First-principles data

H2InCl5 [#1]; r²SCAN+D3(BJ); energy of formation: -0.94 eV/atom